Calculated properties

Task: estimate the PET-OMAD-S (machine-learned potential) result for half-Heusler TaRuSb.
Answer: isotropic shear modulus μ (Hill approximation) 57.88 GPa, E_VRH 157.8 GPa, C11 266.9 GPa, C12 154.0 GPa, C44 58.84 GPa and ν_H 0.363

Task: estimate the GGA-PBEsol result for dolomite-type SrB2SnO6 (remark: without LO-TO splitting).
Answer: maximum zone-center phonon frequency (no LO-TO splitting) 1221 cm^-1

Q: What does GGA-PBE give for ZrW2 [Fd-3m]?
A: The DOS near E_F (about ±0.2 eV) is 0.462 states/eV per atom.

Q: What does DFT-LDA give for SrCu2P2 [No. 139]?
A: The DOS near E_F (about ±0.2 eV) is 0.283 states/eV per atom.